DFT results

According to r²SCAN+U, orthorhombic FeOF (iron oxyfluoride) [Pnma] (at 600 kelvin) has a frequency ω at which the normalized cumulative κL reaches 50% of 80 cm⁻¹ and a frequency ω at which the normalized cumulative κL reaches 90% of 345 cm⁻¹.
At the r²SCAN+rVV10 level, SrAu2Se2 [I41/amd] (at 300 K) shows a frequency ω at which the normalized cumulative κL reaches 50% of 63 cm⁻¹ and a frequency ω at which the normalized cumulative κL reaches 90% of 123 cm⁻¹.
At the r²SCAN+U+rVV10 level, monoclinic Hg3VS2F6 [C2/m] (at 300 kelvin) shows a frequency ω at which the normalized cumulative κL reaches 50% of 30 cm⁻¹ and a frequency ω at which the normalized cumulative κL reaches 90% of 109 cm⁻¹.
According to DFT-r2SCAN, ZnTiN2 [Pna21] (at 600 K) has a frequency ω at which the normalized cumulative κL reaches 50% of 63 cm⁻¹ and a frequency ω at which the normalized cumulative κL reaches 90% of 124 cm⁻¹.
According to DFT-r2SCAN, tetragonal HoVO4 (holmium orthovanadate) [I41/a] (at 300 kelvin) has a frequency ω at which the normalized cumulative κL reaches 50% of 65 cm⁻¹ and a frequency ω at which the normalized cumulative κL reaches 90% of 237 cm⁻¹.
According to DFT-r2SCAN, K2Ti(IO3)6 [R-3] (at 300 K) has a frequency ω at which the normalized cumulative κL reaches 50% of 38 cm⁻¹ and a frequency ω at which the normalized cumulative κL reaches 90% of 210 cm⁻¹.
At the r²SCAN+U level, rhombohedral strontium nickel platinum oxide Sr3NiPtO6 [R-3c] (at 300 kelvin) shows a frequency ω at which the normalized cumulative κL reaches 50% of 56 cm⁻¹ and a frequency ω at which the normalized cumulative κL reaches 90% of 171 cm⁻¹.
At the r²SCAN+rVV10 level, rhombohedral gallium telluride Ga7Te10 [R32] (at 600 kelvin) shows a frequency ω at which the normalized cumulative κL reaches 50% of 15 cm⁻¹ and a frequency ω at which the normalized cumulative κL reaches 90% of 51 cm⁻¹.
According to r²SCAN+U, LuV2O6 [P-1] (at 300 K) has a frequency ω at which the normalized cumulative κL reaches 50% of 53 cm⁻¹ and a frequency ω at which the normalized cumulative κL reaches 90% of 245 cm⁻¹.
According to DFT-r2SCAN, SrAl2Ge2O8 [P-3] (at 600 K) has a frequency ω at which the normalized cumulative κL reaches 50% of 63 cm⁻¹ and a frequency ω at which the normalized cumulative κL reaches 90% of 281 cm⁻¹.
According to r²SCAN+rVV10, Sr5N2Se2 [C2/m] (at 300 K) has a frequency ω at which the normalized cumulative κL reaches 50% of 39 cm⁻¹ and a frequency ω at which the normalized cumulative κL reaches 90% of 145 cm⁻¹.
According to DFT-r2SCAN, cubic lanthanum yttrium gallium oxide La3Y2Ga3O12 [Ia-3d] (at 300 kelvin) has a frequency ω at which the normalized cumulative κL reaches 50% of 43 cm⁻¹ and a frequency ω at which the normalized cumulative κL reaches 90% of 128 cm⁻¹.
At the DFT-r2SCAN level, Zn(OH)2 [P212121] (at 300 K) shows a frequency ω at which the normalized cumulative κL reaches 50% of 43 cm⁻¹ and a frequency ω at which the normalized cumulative κL reaches 90% of 84 cm⁻¹.
According to DFT-r2SCAN, tetragonal barium yttrium zinc oxide Ba5Y8Zn4O21 [I4/m] (at 600 kelvin) has a frequency ω at which the normalized cumulative κL reaches 50% of 49 cm⁻¹ and a frequency ω at which the normalized cumulative κL reaches 90% of 204 cm⁻¹.
According to r²SCAN+U, LaCoSeO6 [P312] (at 600 K) has a frequency ω at which the normalized cumulative κL reaches 50% of 86 cm⁻¹ and a frequency ω at which the normalized cumulative κL reaches 90% of 350 cm⁻¹.
At the DFT-r2SCAN level, orthorhombic cadmium beryllium oxide Cd3BeO4 [Pmn21] (at 600 kelvin) shows a frequency ω at which the normalized cumulative κL reaches 50% of 48 cm⁻¹ and a frequency ω at which the normalized cumulative κL reaches 90% of 114 cm⁻¹.
According to DFT-r2SCAN, cubic intermetallic HfFeRhAl [F-43m] (at 600 kelvin) has a frequency ω at which the normalized cumulative κL reaches 50% of 68 cm⁻¹ and a frequency ω at which the normalized cumulative κL reaches 90% of 139 cm⁻¹.
According to DFT-r2SCAN, cubic magnesium zinc oxide Mg31ZnO32 [Pm-3m] (at 300 kelvin) has a frequency ω at which the normalized cumulative κL reaches 50% of 72 cm⁻¹ and a frequency ω at which the normalized cumulative κL reaches 90% of 351 cm⁻¹.
At the DFT-r2SCAN level, tetragonal RuAsO4 [I41md] (at 600 kelvin) shows a frequency ω at which the normalized cumulative κL reaches 50% of 97 cm⁻¹ and a frequency ω at which the normalized cumulative κL reaches 90% of 282 cm⁻¹.
According to DFT-r2SCAN, cubic intermetallic MnCu3 [Pm-3m] (at 600 kelvin) has a frequency ω at which the normalized cumulative κL reaches 50% of 95 cm⁻¹ and a frequency ω at which the normalized cumulative κL reaches 90% of 165 cm⁻¹.
At the DFT-r2SCAN level, Sr11Ir4O24 [I41/a] (at 300 K) shows a frequency ω at which the normalized cumulative κL reaches 50% of 30 cm⁻¹ and a frequency ω at which the normalized cumulative κL reaches 90% of 134 cm⁻¹.
According to r²SCAN+U, huntite-type gadolinium chromium borate (at 600 kelvin) has a frequency ω at which the normalized cumulative κL reaches 50% of 94 cm⁻¹ and a frequency ω at which the normalized cumulative κL reaches 90% of 285 cm⁻¹.
At the DFT-r2SCAN level, tetragonal Sr2SnO4 (strontium orthostannate) [P42/ncm] (at 300 kelvin) shows a frequency ω at which the normalized cumulative κL reaches 50% of 73 cm⁻¹ and a frequency ω at which the normalized cumulative κL reaches 90% of 353 cm⁻¹.
At the r²SCAN+U level, Ni-diopside (CaNiSi2O6) (at 600 kelvin) shows a frequency ω at which the normalized cumulative κL reaches 50% of 93 cm⁻¹ and a frequency ω at which the normalized cumulative κL reaches 90% of 366 cm⁻¹.
According to DFT-r2SCAN, rhombohedral SrTi(BO3)2 [R-3] (at 300 kelvin) has a frequency ω at which the normalized cumulative κL reaches 50% of 70 cm⁻¹ and a frequency ω at which the normalized cumulative κL reaches 90% of 240 cm⁻¹.
At the DFT-r2SCAN level, B-type aluminum metaphosphate [P21/c] (at 300 kelvin) shows a frequency ω at which the normalized cumulative κL reaches 50% of 69 cm⁻¹ and a frequency ω at which the normalized cumulative κL reaches 90% of 277 cm⁻¹.
At the r²SCAN+rVV10 level, rhombohedral potassium copper antimonide K5CuSb2 [R-3m] (at 300 kelvin) shows a frequency ω at which the normalized cumulative κL reaches 50% of 31 cm⁻¹ and a frequency ω at which the normalized cumulative κL reaches 90% of 80 cm⁻¹.
According to DFT-r2SCAN, rhombohedral CaAl2Sb2O7 [R32] (at 300 kelvin) has a frequency ω at which the normalized cumulative κL reaches 50% of 49 cm⁻¹ and a frequency ω at which the normalized cumulative κL reaches 90% of 127 cm⁻¹.
At the r²SCAN+rVV10 level, monoclinic ZrSeS2 [P21/m] (at 300 kelvin) shows a frequency ω at which the normalized cumulative κL reaches 50% of 58 cm⁻¹ and a frequency ω at which the normalized cumulative κL reaches 90% of 151 cm⁻¹.
At the DFT-r2SCAN level, beta-GaAlO3 (at 600 kelvin) shows a frequency ω at which the normalized cumulative κL reaches 50% of 105 cm⁻¹ and a frequency ω at which the normalized cumulative κL reaches 90% of 293 cm⁻¹.
At the r²SCAN+rVV10 level, W2SeS3 [P-6m2] (at 300 K) shows a frequency ω at which the normalized cumulative κL reaches 50% of 97 cm⁻¹ and a frequency ω at which the normalized cumulative κL reaches 90% of 140 cm⁻¹.
According to r²SCAN+rVV10, InTeBr [P21/c] (at 300 K) has a frequency ω at which the normalized cumulative κL reaches 50% of 22 cm⁻¹ and a frequency ω at which the normalized cumulative κL reaches 90% of 62 cm⁻¹.